- orthorhombic Sc2CuSi3 (Fmmm): r2SCAN+SOC density of states N(E) averaged over approximately EF ± 0.4 eV 0.328 states/eV per atom
- BaZn2Al4Ga (Immm): PET-MAD-S 1.6 (machine-learned potential) transverse wave speed cT in a polycrystalline solid 2.792 km s⁻¹, ΘD (elastic) 340.6 K